hexagonal LuAuIn (101̄0) in P6̄2m, 20.0 Å thick by vdW-DF2 → density of states within about 0.2 eV of the Fermi energy 0.475 states/eV per atom
La2SeSTe4 in Amm2, sheet, 1 layer by HSE06+D3(BJ) → density of states within about 0.2 eV of the Fermi energy 0.142 states/eV per atom